Simulation summary

diamond cubic silicon (Fd$\bar{3}$m, cubic), Zn$_{\mathrm{Si}}$–Fe$_{\mathrm{i}}$ complex, charge 0, spin 2, about Cs symmetry, nucleus: Si with 4 Si at 2.34 to 2.41 Å and 1 Fe at 2.48 Å, 2.48 Å from the atom with the most spin, mean of 2 alike / HSE06 (remark: the isotropic part lacks core polarization) / isotropic ²⁹Si hyperfine parameter A$_{iso}$: 3.25 MHz / ²⁹Si anisotropic hyperfine parameter b (with A∥ = a + 2b): 0.95 MHz